Calculated properties

Calculations on an N vacancy near the interface of Al0.5Ga0.5N strained in-plane to the GaN(0001) lattice (d = 1.5 Å from interface 2 into Al0.5Ga0.5N, the N face (000-1) of GaN against Al0.5Ga0.5N, Al_2Ga_2 coordination) with HSE06 hybrid DFT (remark: one site in one model; this method missed its lab check) yield a configuration-coordinate difference ΔQ between the +3 and +1 charge states of 7.4 amu^½ Å.

With HSE06 hybrid DFT, we obtain for an N vacancy near the interface of SiO2 on Si3N4 (model 2) (interface 2, depth 4.9 Å into a-Si3N4, 3 silicon neighbors) (remark: one site in one model; this method missed its lab check; includes rebonding) a configuration-coordinate difference ΔQ between the +1 and -1 charge states of 7.1 amu^½ Å.

Calculations on interstitial Ru in 4H-SiC (space group P63mc) (net spin 0 μB at charge +2 and 1 μB at charge +1) with DD-r2SCAN yield a configuration-coordinate difference ΔQ between the q = +2 and q = +1 equilibrium geometries of 1.03 amu^½ Å and a max. atomic displacement, +2/+1 of 0.09 Å.

Calculations on substitutional W on the Hf site complexed with a Hf vacancy in monoclinic HfO2 (total magnetic moment 1 μB for q = +1 and 0 μB for q = 0, metastable configuration at q = 0) with r2SCAN meta-GGA (remark: one charge is never the lowest (negative U)) yield a configuration-coordinate difference ΔQ between the q = +1 and q = 0 equilibrium geometries of 4.27 amu^½ Å and a max. atomic displacement, +1/0 of 0.37 Å.

Calculations on Mg_Al point defect close to the interface of amorphous Al2O3 on amorphous InGaZnO4 (interface 2, depth 0.5 Å into a-Al2O3, 4 oxygen neighbors) with HSE06 hybrid DFT (remark: one site in one model; a metastable level; involves a charge at which the stack's own anions bond to each other; not converged with the cell's size; this method missed its lab check; includes rebonding) yield a configuration-coordinate difference ΔQ between the +1 and 0 charge states of 5.3 amu^½ Å.

Calculations on substitutional Ca on the Ga site complexed with substitutional Mn on the Ga site in GaN (overall spin moment 2 μB when the defect charge is +1, 3 μB when it is 0) with r2SCAN meta-GGA yield a configuration-coordinate difference ΔQ between the q = +1 and q = 0 equilibrium geometries of 1.34 amu^½ Å and a max. atomic displacement, +1/0 of 0.13 Å.

With DD-r2SCAN, we obtain for substitutional Hf on the Al site complexed with a H interstitial defect in sapphire (Al2O3) (total magnetic moment 0 μB for q = +2 and 1 μB for q = +1, metastable configuration at q = +2) (remark: one charge is never the lowest (negative U); the pair isn't bound at some charges) a configuration-coordinate difference ΔQ between the q = +2 and q = +1 equilibrium geometries of 2.30 amu^½ Å and a max. atomic displacement, +2/+1 of 1.12 Å.

Calculations on substitutional Tc on the Si site in β-Si3N4 (overall spin moment 3 μB when the defect charge is -4, 2 μB when it is -5) with r2SCAN meta-GGA (remark: one charge is never the lowest (negative U); an unsure charge correction) yield a configuration-coordinate difference ΔQ between the q = -4 and q = -5 equilibrium geometries of 1.52 amu^½ Å and a max. atomic displacement, -4/-5 of 0.14 Å.

With HSE06 hybrid DFT, we obtain for the Ti interstitial near the SiO2/Si(001) interface (model 2) (1.0 Å into the Si from interface 1, bonded to 3 O + 1 Si at charge +2, bonded to 3 O + 1 Si at charge -1) (remark: one site in one model; includes rebonding) a configuration-coordinate difference ΔQ between the +1 and -1 charge states of 9.3 amu^½ Å.

With r2SCAN meta-GGA, we obtain for substitutional Rh on the Ti site in rutile (TiO2) (overall spin moment 1 μB when the defect charge is 0, 0 μB when it is -1) (remark: depends on the cell's size) a configuration-coordinate difference ΔQ between the q = 0 and q = -1 equilibrium geometries of 1.02 amu^½ Å and a max. atomic displacement, 0/-1 of 0.05 Å.

Calculations on a substitutional Zn atom complexed with a C interstitial defect in Si (overall spin moment 1 μB when the defect charge is +1, 0 μB when it is 0) with r2SCAN meta-GGA (remark: it has rearranged away from the named sites; the same atoms are lower as another defect) yield a configuration-coordinate difference ΔQ between the q = +1 and q = 0 equilibrium geometries of 4.32 amu^½ Å and a max. atomic displacement, +1/0 of 0.45 Å.

Calculations on substitutional As on the Ga site in beta-Ga2O3 (Ga sublattice position coordinated by 6 O atoms, mean separation 2.00 Å, total spin magnetization 1 μB (charge state +1), 0 μB (charge state 0), metastable state of the +1 defect) with HSE06 hybrid DFT (remark: one charge is never the lowest (negative U)) yield a configuration-coordinate difference ΔQ between the q = +1 and q = 0 equilibrium geometries of 2.45 amu^½ Å and a max. atomic displacement, +1/0 of 0.20 Å.

Calculations on substitutional Cu on the Ti site in tetragonal SrTiO3 (space group I4/mcm, No. 140) (overall spin moment 1 μB when the defect charge is +2, 0 μB when it is +1) with DD-r2SCAN (remark: depends on the cell's size; may include a distortion of the host itself) yield a configuration-coordinate difference ΔQ between the q = +2 and q = +1 equilibrium geometries of 3.28 amu^½ Å and a max. atomic displacement, +2/+1 of 0.25 Å.

With HSE06 hybrid DFT, we obtain for substitutional As on the O site in bixbyite In2O3 (space group Ia-3, No. 206) (total magnetic moment 0 μB for q = +5 and 1 μB for q = +4, metastable configuration at q = +5) (remark: it has rearranged away from the named sites; one charge is never the lowest (negative U); an unsure charge correction) a configuration-coordinate difference ΔQ between the q = +5 and q = +4 equilibrium geometries of 8.35 amu^½ Å and a max. atomic displacement, +5/+4 of 1.16 Å.

Calculations on substitutional N on the O site in hexagonal La2O3 (total magnetic moment 1 μB for q = +4 and 2 μB for q = +3, metastable configuration at q = +4) with HSE06 hybrid DFT (remark: may be a broken-symmetry spin state; one charge is never the lowest (negative U)) yield a configuration-coordinate difference ΔQ between the q = +4 and q = +3 equilibrium geometries of 3.63 amu^½ Å and a max. atomic displacement, +4/+3 of 0.11 Å.

With HSE06 hybrid DFT, we obtain for interstitial O near the interface of amorphous ZrO2 on amorphous Al2O3 (3.2 Å into the amorphous ZrO2 from interface 2, bonded to 2 O at charge +2, bonded to 3 Zr at charge -2) (remark: one site in one model; a metastable level; the defect moves or rebonds away from this site; its depth differs with its charge; this method missed its lab check; includes rebonding) a configuration-coordinate difference ΔQ between the 0 and -1 charge states of 5.0 amu^½ Å.

Calculations on substitutional As on the Ge site in rutile GeO2 (space group P42/mnm, No. 136) (overall spin moment 1 μB when the defect charge is 0, 0 μB when it is -1) with r2SCAN meta-GGA (remark: one charge is never the lowest (negative U); one charge would lose its carrier to a band) yield a configuration-coordinate difference ΔQ between the q = 0 and q = -1 equilibrium geometries of 1.33 amu^½ Å and a max. atomic displacement, 0/-1 of 0.11 Å.

Calculations on C on Si's site near the interface of SiO2 on the polar faces of 4H-SiC (model 3) (1.6 Å into the 4H-SiC from interface 2, the C face, (000-1), of 4H-SiC against SiO2, at a site bonded to 4 C) with HSE06 hybrid DFT (remark: one site in one model; this method missed its lab check; includes rebonding) yield a configuration-coordinate difference ΔQ between the +2 and 0 charge states of 4.0 amu^½ Å.

With HSE06 hybrid DFT, we obtain for substitutional Au on the Al site in AlN (overall spin moment 2 μB when the defect charge is +2, 3 μB when it is +1) a configuration-coordinate difference ΔQ between the q = +2 and q = +1 equilibrium geometries of 3.61 amu^½ Å and a max. atomic displacement, +2/+1 of 0.27 Å.

With HISS, we obtain for substitutional Si on the Hf site complexed with an O vacancy in ordered Hf0.5Zr0.5O2 (space group Pc, No. 7) (at an O site coordinated by 2 Hf and 1 Zr (mean distance 2.11 Å), magnetic moment 1 μB in charge state +1 and 0 μB in charge state 0, metastable configuration in charge state +1) (remark: it has rearranged away from the named sites; one charge is never the lowest (negative U)) a configuration-coordinate difference ΔQ between the q = +1 and q = 0 equilibrium geometries of 3.39 amu^½ Å and a max. atomic displacement, +1/0 of 0.32 Å.

Calculations on substitutional Mg on the Zn site complexed with a F interstitial defect in InGaZnO4 (space group P2/m, No. 10) (ordered cation arrangement, net magnetization 1 μB (q = 0), 0 μB (q = -1)) with HISS (remark: the same atoms are lower as another defect) yield a configuration-coordinate difference ΔQ between the q = 0 and q = -1 equilibrium geometries of 5.33 amu^½ Å and a max. atomic displacement, 0/-1 of 0.53 Å.

Calculations on substitutional C on the O site complexed with a K interstitial defect in alpha-quartz SiO2 (space group P3221, No. 154) (total magnetic moment 2 μB for q = +1 and 1 μB for q = 0, metastable configuration at q = 0) with DD-r2SCAN yield a configuration-coordinate difference ΔQ between the q = +1 and q = 0 equilibrium geometries of 3.15 amu^½ Å and a max. atomic displacement, +1/0 of 0.26 Å.

With r2SCAN meta-GGA, we obtain for substitutional Cu on the Mg site in MgO (overall spin moment 1 μB when the defect charge is 0, 0 μB when it is -1) a configuration-coordinate difference ΔQ between the q = 0 and q = -1 equilibrium geometries of 1.39 amu^½ Å and a max. atomic displacement, 0/-1 of 0.19 Å.

Calculations on near-interface H interstitial in SiO2/Ge(001) (site in a-SiO2 at 1.0 Å from interface no. 2, bound to 1 O in the +1 state and to 1 Ge in the -1 state) with HSE06 hybrid DFT (remark: one site in one model; its rebonding leaves an atom further out short of a bond; its depth differs with its charge; this method missed its lab check; includes rebonding) yield a configuration-coordinate difference ΔQ between the +1 and -1 charge states of 10.4 amu^½ Å.

With DD-r2SCAN, we obtain for substitutional Ti on the B site in cubic BAs (overall spin moment 1 μB when the defect charge is 0, 2 μB when it is -1) a configuration-coordinate difference ΔQ between the q = 0 and q = -1 equilibrium geometries of 0.57 amu^½ Å and a max. atomic displacement, 0/-1 of 0.02 Å.

With HISS, we obtain for substitutional Ti on the Y site in cubic Y2O3 (Y sublattice position coordinated by 6 O atoms, mean separation 2.28 Å, total spin magnetization 1 μB (charge state +2), 0 μB (charge state +1), metastable state of the +1 defect) a configuration-coordinate difference ΔQ between the q = +2 and q = +1 equilibrium geometries of 3.82 amu^½ Å and a max. atomic displacement, +2/+1 of 0.51 Å.

With HSE06 hybrid DFT, we obtain for H_i near the interfaces of HfO2 with a SiO2 interlayer on Si(110) (1.2 Å into the Si from interface 1, the upper (110) face of Si against SiO2, bonded to 1 O at charge +1, bonded to 1 Si at charge -1) (remark: one site in one model; its depth differs with its charge; this method missed its lab check; includes rebonding) a configuration-coordinate difference ΔQ between the +1 and -1 charge states of 9.2 amu^½ Å.

Calculations on substitutional Mo on the Ga site in GaAs (overall spin moment 2 μB when the defect charge is +1, 1 μB when it is 0) with HSE06 hybrid DFT (remark: the spin is unsure) yield a configuration-coordinate difference ΔQ between the q = +1 and q = 0 equilibrium geometries of 1.10 amu^½ Å and a max. atomic displacement, +1/0 of 0.04 Å.

Calculations on the vacancy complexed with a Li interstitial defect in Ge (overall spin moment 1 μB when the defect charge is -2, 0 μB when it is -3) with r2SCAN meta-GGA (remark: less sure for a partly filled level; depends on the cell's size) yield a configuration-coordinate difference ΔQ between the q = -2 and q = -3 equilibrium geometries of 1.13 amu^½ Å and a max. atomic displacement, -2/-3 of 0.06 Å.

Calculations on O interstitial near the amorphous HfO2/amorphous In2O3 interface (0.3 Å deep in the a-HfO2 layer measured from interface 2, with bonds to 1 Hf and 2 O when charged +2, and to 3 Hf when charged -2) with HSE06 hybrid DFT (remark: one site in one model; one charge is only metastable; not converged with the cell's size; its depth differs with its charge; this method missed its lab check; includes rebonding) yield a configuration-coordinate difference ΔQ between the 0 and -1 charge states of 23.8 amu^½ Å.

With DD-r2SCAN, we obtain for N on the B site in h-BN (overall spin moment 0 μB when the defect charge is 0, 1 μB when it is -1) (remark: the same atoms are lower as another defect) a configuration-coordinate difference ΔQ between the q = 0 and q = -1 equilibrium geometries of 3.36 amu^½ Å and a max. atomic displacement, 0/-1 of 0.63 Å.

Calculations on substitutional Ti on the Mo site in molybdenite (MoS2) (space group P63/mmc, No. 194) (overall spin moment 0 μB when the defect charge is 0, 1 μB when it is -1) with r2SCAN meta-GGA yield a configuration-coordinate difference ΔQ between the q = 0 and q = -1 equilibrium geometries of 0.24 amu^½ Å and a max. atomic displacement, 0/-1 of 0.01 Å.